Calculated properties

*Al(CH₃)₂ + *NiCl₂ → *Al(CH₃)₂Cl + *NiCl on Al-terminated Ni₂Al₃(101̄1) was studied in rev-vdW-DF2 (remark: this method puts whole depositions too far uphill), where its reaction energy (each species adsorbed separately) equals -0.18 eV.
Within optB88-vdW//rev-vdW-DF2, the reaction RuF5* + AlCl2* → RuF4* + AlCl2F* on Al/Ru-terminated RuAl(110) (remark: this method puts whole depositions too far uphill) is found to have a reaction energy (each species adsorbed separately) of -1.74 eV.
a Si vacancy near the interface of SiO2 on 4H-SiC(1-100) (1.9 Å into the 4H-SiC from interface 1, at a site bonded to 4 C) was studied in HSE06 (remark: one site in one model; the defect moves or rebonds away from this site; a broken-symmetry spin state), where its net spin moment (charge state 0) equals 0.00 μB, its shortest distance across the vacancy, C-C (charge state 0) equals 1.56 Å and its largest Hirshfeld spin of one atom, on C (charge state 0) equals 0.42 μB.
Within transition-state theory on PBEsol with r²SCAN+rVV10's prefactor, a single Ti adatom at a B step (with a triangular microfacet) of Ir(111) (remark: the same calculation in r2SCAN+rVV10 missed its lab check on barriers) is found to have a rate per path of hopping on the terrace (25 °C) of 1.4e+06 s⁻¹, a rate per path of hopping on the terrace (100 °C) of 2.7e+07 s⁻¹, a rate per path of hopping on the terrace (250 °C) of 8e+08 s⁻¹ and a rate per path of hopping on the terrace (400 °C) of 5.2e+09 s⁻¹.